With r²SCAN, we obtain for a Zn atom (bonded to 4 O at 1.89 to 1.98 Å) in low-density non-crystalline InGaZnO4 (mass density 5.24 g/cm³) (defect-free, melt-quenched sample 5) (remark: such values missed their lab check; a learned potential made the glass) a QCC C_Q for Zn-67 of 21.4 MHz and a η (EFG) of 0.55.